With r2SCAN+rVV10, we obtain for AuS2Br [C2221] a hole effective mass along [001] of 0.59 m0, a hole effective mass along the a axis of 11 m0 and a hole effective mass along b of 12 m0.
Calculations on C14H16N2O3 [P-1] with r2SCAN+rVV10 yield a hole effective mass m_h* at 3° from [100] of 2.0 m0 and a m_h* (20° from b*) of 8.3 m0.
With r2SCAN+rVV10, we obtain for KLiIrCl6 [P-31c] a basal-plane hole effective mass of 6.0 m0 and a hole effective mass along [001] of 10 m0.
With r²SCAN, we obtain for Na3Sm2TmS6 [C2/m] a hole effective mass along b of 1.1 m0, a hole effective mass along the a axis of 1.1 m0 and a m_h* (⊥ ab plane) of 1.7 m0.
With r2SCAN+rVV10, we obtain for C18H10Cl2 [P-1] a hole effective mass along a direction 18° from [1−10] of 2.2 m0 and a hole effective mass along a direction 25° from [110] of 3.4 m0.
Calculations on Na2SiO2(OH)2·5H2O [P21] with r2SCAN+rVV10 yield a hole effective mass m_h* at 2° from [100] of 6.8 m0 and a hole effective mass along b of 18 m0.
Calculations on Li8Ti4O11 [P1] with r2SCAN+U yield a hole effective mass along a direction 18° from [1−10] of 2.5 m0, a hole effective mass along a direction 28° from [11−1] of 4.1 m0 and an effective hole mass along a direction tilted 19° from the c axis of 10 m0.
Calculations on SrB2S4 [Cccm] with r²SCAN yield a hole effective mass along b of 0.53 m0, a hole effective mass along the a axis of 0.87 m0 and a hole effective mass along [001] of 1.3 m0.
With r²SCAN, we obtain for trirutile magnesium antimonate a basal-plane hole effective mass of 1.5 m0 and a hole effective mass along [001] of 1.9 m0.
Calculations on Bi14O20(SO4) [Cm] with r²SCAN yield a hole effective mass at 13° from the normal to the bc plane of 8.6 m0, a hole effective mass along b of 12 m0 and an effective hole mass along a direction tilted 13° from the c axis of 17 m0.
Calculations on Cs4HBr2Cl [P2/m] with r2SCAN+rVV10 yield a hole effective mass along b of 5.8 m0, an effective hole mass m_h parallel to [10−1] of 16 m0 and an effective hole mass m_h parallel to [101] of 33 m0.
With r2SCAN+rVV10, we obtain for TlCuRuCl6 [P21] a hole effective mass along the a axis of 2.7 m0, a hole effective mass along b of 5.0 m0 and a m_h* (⊥ ab plane) of 13 m0.
Calculations on NaAuH2 [R-3m] with r²SCAN yield a basal-plane hole effective mass of 0.72 m0 and a hole effective mass along [001] of 6.8 m0.
Calculations on Li2Ag(CO3)2 [P-1] with r²SCAN yield a hole effective mass along the a axis of 1.8 m0.
Calculations on Cs3Na2CeBr9 [P-3m1] with r2SCAN+rVV10 yield a basal-plane hole effective mass of 1.9 m0.
Calculations on MgZnSi2P4 [I-4] with r²SCAN yield a basal-plane hole effective mass of 0.60 m0 and a hole effective mass along [001] of 0.45 m0.